Calculated properties

formula	system	method	remark	result
RuAl(110) slab with Al/Ru termination and a NO adsorbate layer	in-plane cell area 1.01 nm²	optB88-vdW//rev-vdW-DF2	not checked against measurements; lies above a mixture of thinner and denser layers in rev-vdW-DF2	integral adsorption energy per adsorbate at 14.8 nm⁻² (negative if bound) -1.78 eV
an adlayer of vtms on Al/Cu-terminated θ-CuAl2(101)	1.41 nm² cell, vtms: vinyltrimethylsilane, SiC5H12	RPBE//rev-vdW-DF2	not checked against measurements	integral adsorption energy per adsorbate at 0.7 nm⁻² (negative if bound) 0.17 eV; integral adsorption energy per adsorbate at 1.4 nm⁻² (negative if bound) 0.37 eV; integral adsorption energy per adsorbate at 2.1 nm⁻² (negative if bound) 0.39 eV; integral adsorption energy per adsorbate at 2.8 nm⁻² (negative if bound) 0.62 eV
an adlayer of CO on Al-terminated NiAl(100)	1.0 nm² cell	optB88-vdW//rev-vdW-DF2	not checked against measurements; at best metastable in rev-vdW-DF2; a forced packing, past saturation	integral adsorption energy per adsorbate at 14.1 nm⁻² (negative if bound) -0.68 eV; integral adsorption energy per adsorbate at 16.1 nm⁻² (negative if bound) -0.38 eV
adsorbed CO on the (100) surface of iridium	in-plane cell area 1.19 nm²	optB88-vdW//rev-vdW-DF2	-	integral adsorption energy per adsorbate at 13.4 nm⁻² (negative if bound) -1.88 eV